Compound & Symmetry & System & Functional & Remark & Result \\
\hline
monoclinic gallia & - & H at an interstitial site complexed with a native O interstitial, net spin moment: 0 μB for charge +1, 1 μB for charge 0 & hybrid DFT (HSE06) & a lower electronic state was found; one charge is never the lowest (negative U); one vibration describes it poorly; the host also self-traps holes; such barriers missed their lab check, and real ones can be far lower & E$_{b}$,p (classical, CC diagram, q = 0 before capture) 0.00 eV \\
gallium(III) nitride (GaN) & - & Be substituting for Ga complexed with a Ga monovacancy, net spin moment: 2 μB for charge 0, 3 μB for charge -1 & HISS & the same atoms are lower as another defect; may be a broken-symmetry spin state; the spin is unsure; the carrier's state changes on the way, so the curve is extrapolated; the carrier changes its orbital on the way; from an extrapolated curve; such barriers missed their lab check, and real ones can be far lower & classical barrier to electron trapping by the defect in charge state 0, from configuration-coordinate curves 1.17 eV \\
4H-carborundum & - & Mg substituting for Si complexed with Mg substituting for Si, both on k sites of Si, spin moment 2 μB in charge state -2 and 1 μB in charge state -3 & DD-r2SCAN & the spin is unsure; the pair isn't bound at some charges; from an extrapolated curve; such barriers missed their lab check, and real ones can be far lower & classical barrier to electron trapping by the defect in charge state -2, from configuration-coordinate curves 1.20 eV \\
indium gallium zinc oxide (InGaZnO$_{4}$) & #10 & N substituting for O complexed with Sn substituting for In, ordered cation arrangement, In site coordinated by 6 O (mean bond 2.19 Å), O site coordinated by 1 Ga + 3 In (mean bond 2.15 Å), magnetization 1 μB in the +1 charge state and 0 μB in the 0 charge state & DFT (r2SCAN) & the pair isn't bound at some charges; such barriers missed their lab check, and real ones can be far lower & classical barrier to electron trapping by the defect in charge state +1, from configuration-coordinate curves 0.14 eV \\